DFT-PBEsol run on Ba2SnTe3 (space group P-3m1, trigonal) finished: elastic constant C33 = 53.07 GPa, elastic constant C44 = 31.39 GPa, polycrystalline Poisson's ratio ν (Hill average) = 0.277, v_L (polycrystal) = 3.298 km s⁻¹, polycrystalline shear wave velocity = 1.832 km s⁻¹, Debye characteristic temperature from elastic data = 180.2 K